Calculated properties

* Al2NP [P3m1], -0.8% biaxial strain parallel to (11-20): PET-OMat-S (machine-learned potential) lowest optical phonon frequency at Γ (imaginary shown as negative) 143.8 cm⁻¹
* open-framework Si (Si24), +1.6% [010] uniaxial strain, lateral dimensions fixed: GFN1-xTB (tight binding) strain energy per atom 2.780 meV atom⁻¹, σ (uniaxial, tension positive) 2.302 GPa
* IrCa3C4 [C2/m]: DFT (r2SCAN) formation enthalpy -0.3 eV per atom
* NiWSi2 [Cm]: DFT (PBEsol) (remark: without LO-TO splitting) maximum zone-center phonon frequency (no LO-TO splitting) 441 cm⁻¹
* Ca2Cu2BiAs [P-6m2]: PET-OMAD-S (machine-learned potential) elastic stiffness coefficient c44 28.80 GPa, Poisson's ratio (Voigt–Reuss–Hill average) 0.246, isotropic aggregate V_P 4.005 km s⁻¹, S-wave velocity of the polycrystalline material 2.325 km s⁻¹, Θ_D (elastic) 274.8 K
* Au5Os [Cmmm]: DFT (PBEsol) formation enthalpy 0.4 eV per atom
* RhPd2Fe [I-4m2], pressure: 4 GPa: r2SCAN+rVV10 mean atomic volume 14 Å³ per atom
* galena (PbS) [Fm-3m], +3% uniaxial strain along [110], other dimensions held: DFT (LDA) lowest optical phonon frequency at Γ (imaginary shown as negative) 49.96 cm⁻¹
* MgSeS [Cm]: DFT (PBEsol) (remark: doubtful: it relaxed to a cell whose proportions differ from the given one's by over 8%) mean atomic volume 22 Å³ per atom
* SrAgCuSi2 [F222]: MACE-MPA-0 (machine-learned potential) mean atomic volume 19 Å³ per atom
* CsRb2ReO4 [I-4]: hybrid DFT (HSE06) lowest optical phonon frequency at Γ (imaginary shown as negative) 47.85 cm⁻¹
* MoVNb2 [Fm-3m]: hybrid DFT (HSE06) formation enthalpy 0.0 eV per atom
* AgNCO [P2_1/m], -3% uniaxial strain parallel to [100]: PET-MAD-S 1.6+D3(BJ) (machine-learned potential) strain energy per atom 1.210 meV atom⁻¹, σ (uniaxial, tension positive) -0.957 GPa
* Pb4SSe3 [R3m]: DFT (LDA) mean atomic volume 34 Å³ per atom
* Zn2HgCdMg2Te6 [P2], +2.4% biaxial strain parallel to (001): hybrid DFT (HSE06) mean atomic volume 30 Å³ per atom
* Ba2SeH2 [P-3m1], pressure: 4 GPa: r2SCAN+D4 (remark: without LO-TO splitting) maximum zone-center phonon frequency (no LO-TO splitting) 835 cm⁻¹
* V4TaZr3Ge4 [I4mm]: HISS calculated band-gap energy 0.0 eV
* CsNaCdSe2 [I-4m2]: DFT (PBEsol) mean atomic volume 30 Å³ per atom
* GaPd2Mg2 [Immm]: hybrid DFT (HSE06) mean atomic volume 17 Å³ per atom
* AlGa3PAs3 [Pmm2], +0.5% biaxial strain parallel to (001): DFT (PBEsol) lowest optical phonon frequency at Γ (imaginary shown as negative) 71.51 cm⁻¹
* InSiTe3 [P-31m], -0.8% uniaxial strain parallel to [1-100]: rVV10 strain energy per atom 0.381 meV atom⁻¹, σ (uniaxial, tension positive) -0.479 GPa
* NbTl2KSe4 [I-42m]: DFT (r2SCAN) formation enthalpy -0.9 eV per atom
* NiMn2Ge [P4/mmm]: LDA (VWN) density of electronic states g(E) within roughly 0.4 eV on either side of the Fermi level 1.016 states/eV per atom, spin polarisation of the electronic states near the Fermi level -23.65 %, largest local magnetic moment (spin contribution) 2.667 Bohr magnetons
* Zr2TiC3 [Immm]: MS-B86bl mean atomic volume 12 Å³ per atom
* MgCdO2 [R3m], at 4 GPa: hybrid DFT (HSE06) calculated smallest direct gap 2.207 eV
* W2TiMoSe8 [Pmm2]: rVV10 formation enthalpy -0.6 eV per atom
* HgMn3Te4 [P1], +1.5% uniaxial strain parallel to [010]: DFT (r2SCAN) magnetic moment per atom 0.0 μB/atom
* TiHgCu2Se2Te2 [Fmm2]: DFT (r2SCAN) lowest optical phonon frequency at Γ (imaginary shown as negative) 26.49 cm⁻¹
* Zn2Zr6P [P-62m]: DFT (PBEsol) elastic stiffness coefficient c33 175.7 GPa, elastic stiffness coefficient c44 42.10 GPa, Poisson's ratio (Voigt–Reuss–Hill average) 0.340, isotropic aggregate V_P 5.073 km s⁻¹, S-wave velocity of the polycrystalline material 2.495 km s⁻¹, Θ_D (elastic) 311.6 K
* MnP-type NiGe, -3% uniaxial strain parallel to [010]: DFT (LDA) density of electronic states g(E) within roughly 0.2 eV on either side of the Fermi level 0.329 states/eV per atom
* Rh2TiHf3 [P4mm], -1.5% biaxial strain parallel to (001): PET-OMAD-S (machine-learned potential) mean atomic volume 17 Å³ per atom
* YCuSnSe2S [Cc], +2.4% biaxial strain in the (100) plane: DFT (PBEsol) (remark: without LO-TO splitting) maximum zone-center phonon frequency (no LO-TO splitting) 260 cm⁻¹